Simulation summary

According to transition-state theory on r2SCAN+rVV10, the reaction SiH3CH3(g) → SiH2CH3* + H* (dissociative adsorption) at two top atoms that surface each other across a trough (bare Si and bare Si) on otherwise H-covered Si(110) (1.25 nm² cell) (remark: this method missed its lab check on barriers) has a log10 of the rate of crossing the barrier in s⁻¹ (from the gas at 1 Torr, per free site, 400 °C) of 2.7, a log10 of the rate of crossing the barrier in s⁻¹ (from the gas at 1 Torr, per free site, 600 °C) of 2.5, a log10 of the rate of crossing the barrier in s⁻¹ (from the gas at 1 Torr, per free site, 800 °C) of 2.4 and a log10 of the rate of crossing the barrier in s⁻¹ (from the gas at 1 Torr, per free site, 1000 °C) of 2.4.

According to transition-state theory on HSE06-D3(BJ)//r2SCAN+rVV10 with a ωB97M-V cluster correction, the etch step (*O)3Si(OCH3) + H2O(g) → (*O)2Si(OCH3)(OH) + *OH (H2O breaking the Si-O back bond) on (101) surface of α-cristobalite SiO2 with a single-silanol density of 4.9 nm⁻² (1.63 nm² slab model) (remark: r2SCAN+rVV10 missed its lab check on barriers) has a log10 of the rate of crossing the barrier in s⁻¹ (from the gas at 1 Torr, per free site, 25 °C) of -18.8, a log10 of the rate of crossing the barrier in s⁻¹ (from the gas at 1 Torr, per free site, 250 °C) of -10.0, a log10 of the rate of crossing the barrier in s⁻¹ (from the gas at 1 Torr, per free site, 600 °C) of -5.2, a log10 of the rate constant of crossing the barrier in s⁻¹ (from the adsorbed state, 25 °C) of -18.1, a log10 of the rate constant of crossing the barrier in s⁻¹ (from the adsorbed state, 250 °C) of -5.1 and a log10 of the rate constant of crossing the barrier in s⁻¹ (from the adsorbed state, 600 °C) of 1.9.